Computed values

DFT (PBE) predicts that Pd2SeTe in P-6m2 (-2% biaxial strain in the (0001) plane) has a cell volume per atom of 20.1 Å3/atom.
MACE-MPA-0 (machine-learned potential) gives Cd₆Se₅Te in R3, no. 146 (uniaxially strained by +2% along [0001]) a cell volume per atom of 31.6 Å3/atom.